{"compound": "Mg2Sc6C", "space_group": "Fm-3m", "system": "N substituting for C, 1 in 4", "method": "r²SCAN", "lattice constant a [Å]": 9.214, "mean distance from the doped site to its 6 nearest neighbours [Å]": 2.219, "change in volume per atom [%]": -0.854}
{"compound": "Zr₃NbAl₁₂", "space_group": "P4mm, No. 99", "system": "neutral Zr_Al center (site 1 of 8), 64-atom supercell, referenced to the pure elements", "method": "HSE", "remark": "doubtful: it includes the strain energy of another functional's geometry", "formation energy [eV]": 0.83}
{"compound": "Sr₂CaIr", "space_group": "Pnma, No. 62", "system": "neutral V_Ir center, supercell of 32 atoms", "method": "HSE03", "density of states within about 0.4 eV of the Fermi level [states/eV per atom]": 0.547}
{"compound": "NbWSe₂Te₂", "space_group": "Cm, No. 8", "system": "Bi_Se center (site 1 of 4), 25% Bi-doped", "method": "rVV10", "remark": "doubtful: the average over energy may be far from the value at the Fermi level itself, and can even change the other way", "density of states within about 0.4 eV of the Fermi level [states/eV per atom]": 0.661}
{"compound": "In₂S₂Se", "space_group": "R3̄m, No. 166", "system": "freestanding sheet, 1-layer-thick film", "method": "r2SCAN+D4", "ionization potential [eV]": 6.87}
{"compound": "NbW₃Al₂N₆", "space_group": "P1, No. 1", "method": "HSE", "density of states within about 0.4 eV of the Fermi level [states/eV per atom]": 0.279}
{"compound": "Ag5CuSn2", "space_group": "Fmm2", "system": "Ni substituting for Ag (site 2 of 5), 1 in 20", "method": "r2SCAN+rVV10", "density of states within about 0.4 eV of the Fermi level [states/eV per atom]": 0.295}
{"compound": "calcium nitride chloride", "space_group": "P6₃/mmc, No. 194", "system": "(112̄0) face, slab thickness = 7.2 Å", "method": "r2SCAN+D3(BJ)", "remark": "doubtful: the result may owe much to the strain of another method's geometry", "electron affinity [eV]": 1.50}
{"compound": "Pd₃Sn₂S₂", "space_group": "I2₁3, No. 199", "system": "neutral Snᵢ center, 28-atom supercell, referenced to the pure elements", "method": "HSE", "remark": "doubtful: it includes the strain energy of another functional's geometry", "formation energy [eV]": 1.80}
{"compound": "rocksalt tantalum carbide", "space_group": "Fm3̄m, No. 225", "system": "Al_Ta center, 12.5% Al-doped", "method": "TM", "density of states within about 0.4 eV of the Fermi level [states/eV per atom]": 0.300}
{"compound": "Fe₈Pt₄NiPd", "space_group": "Amm2, No. 38", "method": "SevenNet-l3i5 (machine-learned potential)", "shear modulus (Hill average) [GPa]": 91.88, "Young's modulus (Hill average) [GPa]": 244.0, "highest zone-centre vibration of the computed cell [cm⁻¹]": 400.3, "energy of mixing from Fe4Pt2Ni and Fe4Pt2Pd in the I4mm structure [meV/atom]": 13.11, "Poisson's ratio (Hill average)": 0.328, "longitudinal speed of sound in a polycrystal [km/s]": 5.128}
{"compound": "Ti2Nb3Ru5", "space_group": "C2/m", "system": "(100) surface, 6.5 Å film", "method": "HSE", "work function [eV]": 3.58}